[harmonic transition-state theory on optB88-vdW//rev-vdW-DF2] dissociation of adsorbed SiH₂Cl₂ into SiH₂Cl* and Cl* on Si-terminated WSi₂(112) (tetragonal phase) bearing 4.8 CH₃ per nm², A = 1.24 nm² (remark: the same calculation in rev-vdW-DF2 missed its lab check on clean surfaces' barriers; the barrier may be too high, as the path starts above the reactants' lowest state; the layer rearranges into a higher form than its reference, and a lower one may exist): log10(k_f/s⁻¹) at 200 °C = -3.8, log10(k_f/s⁻¹) at 300 °C = -1.1, log10(k_f/s⁻¹) at 400 °C = 0.9, log10 of the unblocked reaction probability per gas-surface encounter at 300 °C (no blocking by the layer) = -14.1
[harmonic transition-state theory on optB88-vdW//rev-vdW-DF2] reaction Ru(CH2CHCHCH2)(PhEt)* + O* → Ru(PhEt)* + CH2CHCHCH2O* on Ru(0001) precovered with 5.0 O per nm², 1.59 nm² cell, PhEt: ethylbenzene (remark: the same calculation in rev-vdW-DF2 missed its lab check on clean surfaces' barriers; a pose with a barely broken bond is lower; an adsorbed state may be short-lived; the barrier may be far too high, as the path may not begin at the reactant's lowest pose; only an estimate, as no saddle converged; may be too fast, as any rise to the separated fragments isn't counted): base-10 logarithm of the per-site forward rate constant in s⁻¹ at 200 °C and unit coverages = -6.7, base-10 logarithm of the per-site forward rate constant in s⁻¹ at 300 °C and unit coverages = -3.1, base-10 logarithm of the per-site forward rate constant in s⁻¹ at 400 °C and unit coverages = -0.5
[harmonic transition-state theory on RPBE//rev-vdW-DF2] reaction Al(iPr-amd)(CH₃)₂* → Al(CH₃)₂* + iPr-amd* on Al-terminated Ni₂Al₃(101̄1), iPr-amd: N,N'-diisopropylacetamidinate (remark: the saddle has no imaginary mode on a rigid slab; the barrier may be far too high, as the path may not begin at the reactant's lowest pose; the saddle is mainly another motion than the bond's breaking; the reactant is unbound in this method, so this means little): log10(k_f/s⁻¹) at 200 °C = 10.8, log10(k_f/s⁻¹) at 300 °C = 11.3, log10(k_f/s⁻¹) at 400 °C = 11.7
[harmonic transition-state theory on RPBE//rev-vdW-DF2] reaction MoO2(acac)2* → MoO2(CH3C(O)CHC(CH2)O)(acac)* + H* on Mo(321), acac: acetylacetonate (remark: the barrier may be far too high, as the path may not begin at the reactant's lowest pose): log10(k_f/s⁻¹) at 200 °C = 9.5, log10(k_f/s⁻¹) at 300 °C = 10.1, log10(k_f/s⁻¹) at 400 °C = 10.6
[harmonic transition-state theory on optB88-vdW//rev-vdW-DF2] reaction Rh(cod)(Cp)* → Rh(cyclo[CCH2CH2CHCHCH2CH2CH])(Cp)* + H* on Rh(211) precovered with 11.2 H per nm², 1.78 nm² cell, cod: 1,5-cyclooctadiene (remark: the same calculation in rev-vdW-DF2 missed its lab check on clean surfaces' barriers; an adsorbate's ring lies on the surface, and has nearly left its metal; the barrier may be too high, as the path starts above the reactants' lowest state; may be too fast, as any rise to the separated fragments isn't counted): log10(k_f/s⁻¹) at 200 °C = 0.0, log10(k_f/s⁻¹) at 300 °C = 2.1, log10(k_f/s⁻¹) at 400 °C = 3.7
[harmonic transition-state theory on rev-vdW-DF2] bond scission in adsorbed SiHCl yielding SiH* + Cl* on the Si/Ti-terminated (131) plane of the C54 polymorph of TiSi₂ (Miller indices for a < b < c) (remark: this method missed its lab check on barriers; the saddle has no imaginary mode on a rigid slab): log10(k_f/s⁻¹) at 200 °C = 12.4, log10(k_f/s⁻¹) at 300 °C = 12.4, log10(k_f/s⁻¹) at 400 °C = 12.4, log10 of the reverse rate constant in s⁻¹ at 300 °C, per site at unit coverages = 6.5
[harmonic transition-state theory on RPBE//rev-vdW-DF2] surface reaction Ni(CH₂CHCH₂)₂* → Ni(CH₂CHCH₂)(CH₂CHCH)* + H* on the (100) face of δ-Ni₂Si (lattice axes ordered b < a < c) with Ni termination and 22.9 preadsorbed Ni per nm², A = 1.05 nm² (remark: close to its periodic image, so may depend on the cell's size; an adsorbed state may be short-lived; the program warned about an electronic state; may be too fast, as any rise to the separated fragments isn't counted): log10(k_f/s⁻¹) at 200 °C = 6.9, log10(k_f/s⁻¹) at 300 °C = 7.9, log10(k_f/s⁻¹) at 400 °C = 8.6
[harmonic transition-state theory on rev-vdW-DF2] reaction CoCp(CO)2* → CoCp(CO)* + CO* on Co/Si-terminated CoSi(100) precovered with 5.1 CH3 per nm², A = 1.56 nm² (remark: this method missed its lab check on clean surfaces' barriers; may be too fast, as any rise to the separated fragments isn't counted): log10(k_f/s⁻¹) at 200 °C = 3.2, log10(k_f/s⁻¹) at 300 °C = 5.0, log10(k_f/s⁻¹) at 400 °C = 6.2, log10 of the unblocked reaction probability per gas-surface encounter at 300 °C (no blocking by the layer) = -0.1